Simulation summary

[r²SCAN+SOC] Pd3Au3Ag3In5Sn [R3]: electronic density of states near the Fermi level (within about 0.4 eV) = 0.353 states/eV per atom
[MGGAC] MgAg2Zn [Fm-3m]: electronic density of states near the Fermi level (within about 0.4 eV) = 0.269 states/eV per atom
[OFR2] Ba8AuN2 [C2/m], Sr substituting for Ba (6-fold site), 6.25% Sr: electronic density of states near the Fermi level (within about 0.4 eV) = 0.900 states/eV per atom
[r²SCAN+rVV10] cobalt germanide (Co7Ge) [Pmm2], neutral vacant cobalt site (site 2 of 5), supercell of 32 atoms: electronic density of states near the Fermi level (within about 0.4 eV) = 0.819 states/eV per atom, spin polarization near the Fermi level = -63.24 %, total magnetization of the cell = 46.52 μ_B, maximum site-projected spin moment = 1.981 μ_B
[OFR2] Al4HfZr2C6 [R3m], neutral Hf vacancy, 52-atom cell: electronic density of states near the Fermi level (within about 0.4 eV) = 0.274 states/eV per atom
[r²SCAN] scandium selenide (Sc3Se) [I-4]: electronic density of states near the Fermi level (within about 0.4 eV) = 1.092 states/eV per atom
[HISS] platinum gallium arsenide (Pt5GaAs) [P4/mmm], neutral interstitial hydrogen atom, supercell of 28 atoms: electronic density of states near the Fermi level (within about 0.4 eV) = 0.170 states/eV per atom
[N12] 1T-VSe2, bromine dopant on a selenium site, 1 in every 18 substituted: electronic density of states near the Fermi level (within about 0.4 eV) = 0.735 states/eV per atom, spin polarization near the Fermi level = 6.66 %, total magnetization of the cell = 1.866 μ_B, maximum site-projected spin moment = 0.424 μ_B